An H atom (neighbours In at 1.90 Å (which has 5 O), Zn at 1.96 Å (3 O), In at 1.98 Å (4 O); nearest O at 2.60 and 2.65 Å) at an O vacancy holding two H (charge 0; as two H on metals; the missing O was bonded to 3 In and 1 Zn; nearest metals In at 1.8 Å, Zn at 2.0 Å, In at 2.2 Å, In at 2.6 Å and Ga at 3.5 Å) in amorphous InGaZnO4 (a-InGaZnO4) was studied in LAK on r2SCAN geometries (remark: such values missed their lab check, which had only other elements; a learned potential made the glass; includes a lasting rearrangement of the glass), where its NQCC C_Q for ²H equals 0.055 MHz and its EFG tensor asymmetry equals 0.47.